At the r²SCAN level, Ca5Mg4Ag [P4/mmm, No. 123] shows a bare Drude plasma energy of 5.28 eV, an unscreened plasma energy (minimum over polarisation directions) of 5.06 eV, a lowest volume plasmon energy Ep of 9.71 eV, a plasmonic quality factor −ε1/ε2 at 633 nm of 0.74, a solar absorptance at zero transmittance of 29 % and a fraction of daylight transmitted by a 10-nm-thick film of 45 %.
According to r²SCAN, Y2Ru2CP2 [C2/m, No. 12] has a bare Drude plasma energy of 3.52 eV, an unscreened plasma energy (minimum over polarisation directions) of 2.71 eV, a lowest volume plasmon energy Ep of 18.60 eV, a solar absorptance at zero transmittance of 49 %, a fraction of daylight transmitted by a 10-nm-thick film of 27 % and a spectral extent of optical hyperbolicity of 0.00 eV.
According to r²SCAN, Y3Ag3In8 [Immm, No. 71] has a bare Drude plasma energy of 2.99 eV, an unscreened plasma energy (minimum over polarisation directions) of 2.83 eV, a lowest volume plasmon energy Ep of 11.70 eV, a plasmonic quality factor −ε1/ε2 at 633 nm of 0.10, a solar absorptance at zero transmittance of 38 % and a fraction of daylight transmitted by a 10-nm-thick film of 16 %.
According to r²SCAN, Ti3TaNi2 [P4/mmm] has a bare Drude plasma energy of 3.73 eV, an unscreened plasma energy (minimum over polarisation directions) of 3.08 eV, a lowest volume plasmon energy Ep of 17.06 eV, a plasmonic quality factor −ε1/ε2 at 633 nm of 0.31, a solar absorptance at zero transmittance of 38 % and a fraction of daylight transmitted by a 10-nm-thick film of 28 %.
According to r²SCAN, Ni4InSb [Cmcm, No. 63] has a bare Drude plasma energy of 3.25 eV, an unscreened plasma energy (minimum over polarisation directions) of 2.67 eV, a lowest volume plasmon energy Ep of 15.70 eV, a plasmonic quality factor −ε1/ε2 at 633 nm of 0.42, a solar absorptance at zero transmittance of 38 % and a fraction of daylight transmitted by a 10-nm-thick film of 28 %.
At the r²SCAN level, SrIrPdSn2 [P4/nmm, No. 129] shows a bare Drude plasma energy of 4.20 eV, an unscreened plasma energy (minimum over polarisation directions) of 2.88 eV, a lowest volume plasmon energy Ep of 12.21 eV, a plasmonic quality factor −ε1/ε2 at 633 nm of 0.78, a solar absorptance at zero transmittance of 36 % and a fraction of daylight transmitted by a 10-nm-thick film of 43 %.
According to r²SCAN, Ca6AgZn5 [Cmmm, No. 65] has a bare Drude plasma energy of 5.17 eV, an unscreened plasma energy (minimum over polarisation directions) of 4.82 eV, a lowest volume plasmon energy Ep of 11.42 eV, a plasmonic quality factor −ε1/ε2 at 633 nm of 0.58, a solar absorptance at zero transmittance of 29 % and a fraction of daylight transmitted by a 10-nm-thick film of 46 %.
According to r²SCAN, LaPd2Zn [R-3m, No. 166] has a bare Drude plasma energy of 4.70 eV, an unscreened plasma energy (minimum over polarisation directions) of 3.46 eV, a lowest volume plasmon energy Ep of 8.88 eV, a plasmonic quality factor −ε1/ε2 at 633 nm of 0.40, a solar absorptance at zero transmittance of 40 % and a fraction of daylight transmitted by a 10-nm-thick film of 39 %.
At the r²SCAN level, Y3Mg3PtZn2 [P-62m] shows a bare Drude plasma energy of 3.47 eV, an unscreened plasma energy (minimum over polarisation directions) of 2.84 eV, a lowest volume plasmon energy Ep of 11.69 eV, a plasmonic quality factor −ε1/ε2 at 633 nm of 0.55, a solar absorptance at zero transmittance of 37 % and a fraction of daylight transmitted by a 10-nm-thick film of 33 %.
At the r²SCAN level, Sc2IrAgGa4 [Amm2, No. 38] shows a bare Drude plasma energy of 3.75 eV, an unscreened plasma energy (minimum over polarisation directions) of 3.01 eV, a lowest volume plasmon energy Ep of 14.71 eV, a solar absorptance at zero transmittance of 45 %, a fraction of daylight transmitted by a 10-nm-thick film of 25 % and a spectral extent of optical hyperbolicity of 0.00 eV.
At the r²SCAN level, Sr3Pd2Sn9 [Immm, No. 71] shows a bare Drude plasma energy of 3.68 eV, an unscreened plasma energy (minimum over polarisation directions) of 3.48 eV, a lowest volume plasmon energy Ep of 12.40 eV, a plasmonic quality factor −ε1/ε2 at 633 nm of 0.28, a solar absorptance at zero transmittance of 36 % and a fraction of daylight transmitted by a 10-nm-thick film of 21 %.
At the r²SCAN level, Sr2PdAl6 [P-3m1, No. 164] shows a bare Drude plasma energy of 4.19 eV, a lowest volume plasmon energy Ep of 13.13 eV, a plasmonic quality factor −ε1/ε2 at 633 nm of 0.42, a solar absorptance at zero transmittance of 35 %, a fraction of daylight transmitted by a 10-nm-thick film of 26 % and a spectral extent of optical hyperbolicity of 0.00 eV.